transition-state theory on rev-vdW-DF2//r2SCAN+rVV10 predicts that Mo(CO)6 adsorbed on a full inhibitor layer of aniline (bound by aniline → C6H6N* + ½ H2; 2.7 per nm²) on bare W(110) (1.48 nm² cell, gas at 10 Pa) (remark: not checked against measurements; with estimated vibrations) has a log10 of the fractional coverage of physisorbed or chemisorbed intact molecules in equilibrium with the gas at 250 °C, not counting reactions of -8.6.
transition-state theory on r2SCAN+rVV10 gives diethylzinc adsorbed on a full inhibitor layer of butanethiol (bound by BuSH → C4H9S* + ½ H2; 5.6 per nm²), less one molecule per cell, on clean TiN(100) (10 Pa gas pressure, 1.78 nm² cell) (remark: not checked against measurements; the reference layer relaxed to a lower form; with estimated vibrations) a log10 of the fractional coverage of physisorbed or chemisorbed intact molecules in equilibrium with the gas at 250 °C, not counting reactions of -8.9.
transition-state theory on r2SCAN+rVV10 gives tricarbonyl(trimethylenemethane)ruthenium adsorbed on bare NiAl(110) (0.92 nm² cell, gas at 10 Pa) (remark: not checked against measurements; the adsorbed molecule has a nearly broken bond) a log10 of the fractional coverage of physisorbed or chemisorbed intact molecules in equilibrium with the gas at 250 °C, not counting reactions of 0.0.
transition-state theory on r2SCAN+rVV10 gives triisobutylaluminium adsorbed on a full inhibitor layer of aniline (bound by aniline → C6H6N* + ½ H2; 2.6 per nm²) on clean Mo(110) (10 Pa gas pressure, 1.54 nm² cell) (remark: not checked against measurements; with estimated vibrations) a log10 of the fractional coverage of physisorbed or chemisorbed intact molecules in equilibrium with the gas at 250 °C, not counting reactions of -5.3.
transition-state theory on r2SCAN+rVV10 predicts that RuO4 adsorbed on hydroxylated hexagonal La2O3(0001) (10.0 OH/nm²) (10 Pa gas pressure, 1.20 nm² cell) (remark: not checked against measurements; an electron probably moves on adsorption; its electronic state is in doubt; the slab has a lower form; the surface has many forms, and lower ones may exist) has a log10 of the fractional coverage of physisorbed or chemisorbed intact molecules in equilibrium with the gas at 250 °C, not counting reactions of -2.7.
transition-state theory on optB88-vdW//r2SCAN+rVV10 predicts that HfCl4 adsorbed on a full inhibitor layer of (dimethylamino)dimethyl(3,3,3-trifluoropropyl)silane (bound by SiMe2(C2H4CF3)(NMe2) → SiC7H15NF3* + ½ H2; 1.9 per nm²), less one molecule per cell, on bare Ru(0001) (1.57 nm² cell, gas at 10 Pa) (remark: not checked against measurements; with estimated vibrations) has a log10 of the fractional coverage of physisorbed or chemisorbed intact molecules in equilibrium with the gas at 250 °C, not counting reactions of 0.0.
transition-state theory on rev-vdW-DF2//r2SCAN+rVV10 gives bis(ethylcyclopentadienyl)ruthenium adsorbed on a full inhibitor layer of pinacolborane (bound by HBpin + H* → BC6H12O2* + H2; 1.7 per nm²) on amorphous Si3N4 with 4.3 NH2 and 4.3 NH per nm² (1.16 nm² cell, gas at 10 Pa) (remark: not checked against measurements; one patch of a glass that a learned potential made; the slab has a lower form; with estimated vibrations) a log10 of the fractional coverage of physisorbed or chemisorbed intact molecules in equilibrium with the gas at 250 °C, not counting reactions of -9.0.
transition-state theory on rev-vdW-DF2//r2SCAN+rVV10 predicts that dicarbonyl(cyclopentadienyl)cobalt adsorbed on a full inhibitor layer of acetic acid (bound by AcOH + OH* → C2H3O2* + H2O; 3.4 per nm²), less one molecule per cell, on amorphous SiO2 with 4.1 OH per nm² (1.45 nm² cell, gas at 10 Pa) (remark: not checked against measurements; one patch of a glass that a learned potential made; the slab has a lower form; with estimated vibrations) has a log10 of the fractional coverage of physisorbed or chemisorbed intact molecules in equilibrium with the gas at 250 °C, not counting reactions of -8.1.